DFT results

1. B3P2Sb (Imm2, #44): DFT-r2SCAN lattice constant a 3.362 Å, lattice constant b 10.10 Å, lattice constant c 4.782 Å